Computed values

Within r2SCAN, Rb2 Sn1 Te4 (Pnma) is found to have a compression modulus of 14 GPa. Within r²SCAN+rVV10, Cs1 K1 Sb2 Sn2 (P3m1) is found to have a compression modulus of 25 GPa. Within r2SCAN, La1 N8 Sr3 Ti4 (Cmm2) is found to have a compression modulus of 135 GPa. Within r2SCAN, Ge2 Mn1 O6 (Pnnm) is found to have a compression modulus of 253 GPa.